Calculations on an N dangling bond (backed by three Ga) with added H near the interface of Si3N4 on GaN(1-100) (1.1 Å into the GaN from interface 2) with HISS (remark: one site in one model; shallow levels aren't counted; a lower structure may be missing) yield a defect charge q stable over the whole GaN bandgap of 0.00 e.